atomic Cl adlayer on the Sc/Si-terminated ScSi(010) surface (c < a < b), surface cell area 1.16 nm²; rev-vdW-DF2 (remark: the program warned about an electronic state); work function at an adsorbate density of 0.9 nm⁻²: 3.40 eV; adsorbate Bader charge, averaged over the adlayer, at 0.9 adsorbates/nm²: -0.77 e; work function at an adsorbate density of 3.4 nm⁻²: 4.55 eV; adsorbate Bader charge, averaged over the adlayer, at 3.4 adsorbates/nm²: -0.72 e; work function at an adsorbate density of 5.2 nm⁻²: 5.29 eV; adsorbate Bader charge, averaged over the adlayer, at 5.2 adsorbates/nm²: -0.70 e
the asymmetric 61.9° grain boundary (1 -5 5)/(-7 -1 1) (Σ17) in CsCl-type OsAl; r²SCAN; excess volume divided by interface area, δV: 0.42 angstrom; minimum Al-Al distance: 2.49 angstrom; nearest-neighbor Al-Os distance (shortest): 2.37 angstrom; minimum Os-Os distance: 2.47 angstrom
a-InGaZnO (In:Ga:Zn = 1:2:1), In atom (with a share of the trapped electrons; neighbours O at 2.16, 2.16 and 2.17 Å; nearest metal Ga at 2.75 Å; 1.55 Å from the defect) at an O vacancy (charge 0; the missing O was bonded to 1 In and 2 Ga; nearest metals In at 1.6 Å, Ga at 1.7 Å, Ga at 2.1 Å, Ga at 3.5 Å and Ga at 3.7 Å); r²SCAN (remark: not checked against measurements; a learned potential made the glass; with the core hole its sign may differ); ΔE_B(In 1s, initial state) with respect to the pristine-film In average: -0.20 eV; ΔE_B(In 1s, initial state) with respect to the same site in the defect-free cell: -0.25 eV
O atom transfer from adsorbed CO2 to the Al-terminated Al3Ti(110) surface, leaving CO*; optB88-vdW//rev-vdW-DF2 (remark: not checked against measurements); reaction energy for separately adsorbed reactants and products: -1.61 eV
slab model of the tetragonal HfO2 (101) surface (P42/nmc, free-standing, 5 cation layers), indexing cell: 3.6 × 3.6 × 5.2 Å, surface substitution: O → 2 F, count on each face: 1 per 45 Å² cell; r2SCAN on r2SCAN+rVV10 geometries (remark: not checked against measurements); bulk energy of the parent phase with respect to monoclinic P21/c bulk: 147.5 meV per cation
α-cristobalite SiO2(101) with 4.9 single silanols per nm², surface O atom (bonded to H and Si, and to Hf of the adsorbate; donating an H bond to N; level with the adsorbate-free surface's top heavy atom) beside the adsorbed product of the step O-Hf(C5H5)(NMe2)2* + O3 → O-Hf(NMe2)2(C5H5O3)* (earlier: HfCp(NMe2)3 binds at O-H and loses NMe2 as HNMe2), coverage 0.61 per nm²; PBEsol ΔSCF on r2SCAN+rVV10 geometries (remark: its lab check passed, but had no case like this; the product may have lower forms); O 1s XPS binding energy referred to the vacuum level of the surface before adsorption and calibrated to a single measured peak: 538.54 eV; ΔE_B(O 1s) relative to the substrate line: 0.60 eV
amorphous Si3N4 with 4.3 NH2 and 4.3 NH per nm², reaction [C2H3O2]* + HfCp2Me2 → Me* + [C2H3O2]Hf(C5H5)2Me (HfCp2Me2 = bis(cyclopentadienyl)dimethylhafnium) at a full inhibitor layer of acetic acid (bound by AcOH + NH2* → C2H3O2* + NH3; 4.3 per nm²), 1.16 nm² cell, gas at 10 Pa; transition-state theory on r2SCAN+rVV10 (remark: not checked against measurements; from a constrained structure, not a true saddle; its edge-sharing tetrahedra may be unusually reactive; one patch of a glass that a learned potential made; other bonds change too; the slab has a lower form; the true top may be higher; with estimated vibrations); log10 of the prefactor of the reaction from the adsorbed state in s⁻¹ at 250 °C: 10.9; common logarithm of the forward reaction rate coefficient (per second, from the adsorbed state) at 250 °C: -13.3
HBr adsorbed on amorphous InGaZnO4 with 6.9 OH per nm², coverage 0.86 per nm², intact; HSE06-D3//r2SCAN+rVV10 (remark: not checked against measurements; one small patch, and a learned potential made the glass; the surface is metastable, as it has a lower form; at best metastable, as a reacted form is lower in r2SCAN+rVV10); adsorption energy, defined as E(adsorbate/surface) − E(surface) − E(free adsorbate): -0.50 eV
the gas-phase dissociative electron attachment e⁻ + HfCl3(NEtMe) → HfCl2(NEtMe) + Cl⁻; PBE0-D3(BJ)//ωB97X-D3(BJ) (remark: not checked against measurements); 0 K thermochemical threshold energy: 1.76 eV
α-Al2O3 [R-3c], C on Al's site, charge 0, spin 1/2, about C3 symmetry, nucleus: O with 1 C at 1.40 Å and 3 Al at 1.95 to 2.19 Å, 1.4 Å from the atom with the most spin, mean of 3 alike; r2SCAN on HSE06 geometries (remark: in a test radical the isotropic part was over 25% off the all-electron value); Fermi contact hyperfine coupling a_iso of ¹⁷O: -41.2 MHz; uniaxial hyperfine constant b of the oxygen-17 nucleus (A∥ = a + 2b): -11.8 MHz
gas-phase oxidative addition NbCp(CO)3 + Si2H6 → Nb(SiH3)2Cp(CO)3; transition-state theory with Eckart tunneling on ωB97M-V//ωB97X-D3(BJ) (remark: this method missed its lab check on rates; overstated, as the saddle lies below the reactants; may be far slower at low pressure); log10 of the reaction efficiency k/k_coll at 100 °C in the high-pressure limit: -3.9; log10 of the reaction efficiency k/k_coll at 200 °C in the high-pressure limit: -4.3; log10 of the reaction efficiency k/k_coll at 300 °C in the high-pressure limit: -4.6; log10 of the reaction efficiency k/k_coll at 400 °C in the high-pressure limit: -4.7
gadolinium-doped Hf0.5Zr0.5O2, antipolar orthorhombic phase (Pbca), 6.25% of cation sites doped, 1.56% of oxygen sites vacant as compensation, σ = 0, single SQS configuration, Hf15Zr15Gd2O63; HSE06 on r2SCAN+rVV10 geometries (remark: not checked against measurements; 4f levels left out); calculated bandgap (counting any defect levels): 5.02 eV
ZnSe [F-43m], Frank partial of interstitial type, Burgers vector 1/3⟨111⟩, line along ⟨110⟩, fault plane (111), lowest core structure found, dipole array with cores 20 Å apart; r²SCAN (remark: the same calculation in HSE06 missed its lab check); highest occupied level relative to the bulk VBM, over both cores (bulk band gap 1.88 eV): 0.58 eV; E_LUMO − E_VBM(bulk), lowest over both cores (bulk E_g = 1.88 eV): 1.69 eV
formation of adsorbed EtCp and SiCl2 from adsorbed cyclo[C(CH2CH3)(SiCl2)CHCHCHCH] on CsCl-type RuSi(110) terminated by both ruthenium and silicon; RPBE//rev-vdW-DF2 (remark: not checked against measurements); reaction energy for separately adsorbed reactants and products: -0.13 eV
gas-phase dissociative ionization e⁻ + GeMe2Cl → GeMe2 + Cl⁺ + 2 e⁻; r2SCAN-D4//ωB97X-D3(BJ) (remark: not checked against measurements; a structure keeps a stray imaginary mode); 0 K thermochemical threshold energy: 16.39 eV
Li + Al system (two neutral atoms in free space), most stable electronic state found, E = 0 for the dissociated atoms; scalar-relativistic CCSD(T) (remark: not checked against measurements); interaction energy at a separation of 2 Å: 0.174 eV; interaction energy at a separation of 2.2 Å: -0.416 eV